Calculated properties

Task: estimate the DFT (r2SCAN) result for monoclinic La2AlNiO6 [C2/m] (remark: doubtful: the cell and its end members may not have kept one structure).
Answer: LaNiO3–LaAlO3 mixing energy (Imma endmembers as reference) 24.33 meV atom⁻¹

Task: estimate the PET-MAD-S 1.6 (machine-learned potential) result for monoclinic Zr2Te3SeCl4 [Cm] (+3% shear strain between [100] and [010]).
Answer: wavenumber of the lowest-lying optical phonon at the Brillouin zone centre (negative if imaginary) 43.21 cm⁻¹

Task: estimate the DFT (r2SCAN) result for AgAlTe2 [I-42d] (+1.6% uniaxial strain along [110], other dimensions held) (remark: without LO-TO splitting).
Answer: highest optical phonon frequency at Γ 307 cm⁻¹

Q: What does DFT (r2SCAN) give for Ba2MgAs2 [Cmc21]?
A: The lattice constant a is 4.598 angstrom, the length of lattice vector b is 17.39 angstrom, the lattice parameter c is 8.193 angstrom, the crystal density is 4.550 g/cc, the mean distance to the closest neighbouring atom is 2.934 angstrom and the Ba–neighbour distance averaged over the 7 closest atoms is 3.435 angstrom.

Task: estimate the SevenNet-0 (machine-learned potential) result for tetragonal Mo4VRu [P4/mmm].
Answer: C44 19.10 GPa, Poisson's ratio (Hill) 0.450, polycrystalline P-wave velocity 5.389 km s⁻¹, aggregate shear-wave velocity V_S 1.621 km s⁻¹ and Debye characteristic temperature from elastic data 222.1 K

Q: What does MACE-MPA-0 (machine-learned potential) give for CrMnAl [I4mm]?
A: The compression modulus is 150 GPa.

Q: What does DFT (r2SCAN) give for rhombohedral Ta2AlC [R3m]?
A: The near-Fermi-level density of states (DOS, window half-width ≈ 0.2 eV) is 0.305 states/eV per atom and the Fermi-surface average of v_F is 6.091 10⁵ m/s.

Task: estimate the DFT-LDA result for rhombohedral Cr3N2 [R-3m] (-0.8% uniaxial strain along [1-100]).
Answer: near-Fermi-level density of states (DOS, window half-width ≈ 0.2 eV) 0.772 states/eV per atom